Computed values

| Crystal | Symmetry | System | Method | Lowest optical phonon frequency at Γ (imaginary shown as negative) [cm-1] |
|---|---|---|---|---|
| BNbO4 | I-4 | - | LDA+U | 49.17 |
| cubic Hf3Rh | Fm-3m, No. 225 | on the lattice of Nb3Rh | BEEF-vdW | 143.2 |